compound; symmetry; functional; wavelength at the reflectance minimum [nm]; reflectance R(λ_dip) [%]
La6InSe5; C2/m; r2SCAN+rVV10; 420; 19
As1 C1 Hf1 Ti1; P6₃mc; r²SCAN; 450; 42
Mn2 N6 Y3; I4/mmm; r²SCAN; 670; 28
Ag2 Ca1 Ge2; I4/mmm; r²SCAN; 640; 37
YW2Si2C; P4/mmm; r²SCAN; 400; 44
Cu2 Ga1 Si1 Sr1; Imm2; r²SCAN; 630; 50
B2 Ni1 Ru5 Sc2; P4/mbm; r²SCAN; 410; 49
Ba6PSe2Cl3; C2/m; r2SCAN+rVV10; 720; 1
Ni2 Pd1 Ti1; P4/mmm; r²SCAN; 600; 64
BaIn2GaSn; Imm2; r²SCAN; 660; 57
Ag1 La2 Ru1; P4/mmm; r²SCAN; 650; 51
Al1 Ba1 Zn1; Cmcm; r2SCAN+rVV10; 520; 48
Bi5 La3 Ti1; P6₃/mcm; r2SCAN+rVV10; 580; 47
Ag3 Mg2 Zn1; Cmmm; r²SCAN; 580; 60
Cl5 Hf1 Hg2; P1̄; r2SCAN+rVV10; 580; 12
Al3 Fe1 La1; Pm3̄m; r²SCAN; 420; 43